{"formula": "rhombohedral HfSn2S3Se3", "sg": "R3, rhombohedral", "case": "freestanding sheet, 1 layer", "xc": "r2SCAN+D3(BJ)-ATM", "remark": "doubtful", "ionization energy [eV]": 6.37}
{"formula": "trigonal GaAl2BP4(11-20) slab", "sg": "P3m1, trigonal", "case": "9.2 Å film", "xc": "TASK", "ionization energy [eV]": 5.28}
{"formula": "MgCdSSe", "sg": "Cm", "case": "(010) surface, 4.2 Å film", "xc": "DFT-PBEsol", "ionization energy [eV]": 6.27}
{"formula": "Mg2MnI6", "case": "sheet", "xc": "DFT-HSE06", "ionization energy [eV]": 6.89}
{"formula": "Na3GaI4", "sg": "I4/mmm", "case": "(100) surface, 9.6 Å film", "xc": "WC", "ionization energy [eV]": 4.87}
{"formula": "tetragonal Tl2SeCl2Br4(101) slab", "sg": "I4/m, tetragonal", "case": "11.6 Å film", "xc": "DFT (LDA)", "ionization energy [eV]": 6.66}
{"formula": "rhombohedral YZnAsO(11-20) slab", "sg": "R-3m, rhombohedral", "case": "5.9 Å film", "xc": "DFT-r2SCAN", "ionization energy [eV]": 4.33}
{"formula": "monoclinic SbGaTe3", "sg": "P2_1/m, monoclinic", "case": "freestanding sheet, 2 layers", "xc": "r2SCAN+D3(BJ)", "ionization energy [eV]": 4.84}
{"formula": "monoclinic Ge2Bi2Se5(010) slab", "sg": "Cm, monoclinic", "case": "5.7 Å film", "xc": "TM", "ionization energy [eV]": 4.72}
{"formula": "orthorhombic Sr3AsSb(100) slab", "sg": "Pmmn, orthorhombic", "case": "4.7 Å film", "xc": "mBEEF", "ionization energy [eV]": 2.99}
{"formula": "monoclinic InSbS4", "sg": "P2/m, monoclinic", "case": "freestanding sheet, 1 layer", "xc": "r2SCAN+rVV10", "ionization energy [eV]": 6.63}
{"formula": "GaB2P3", "sg": "Imm2", "case": "(100) surface, 8.4 Å film", "xc": "DFT-PBEsol", "ionization energy [eV]": 5.51}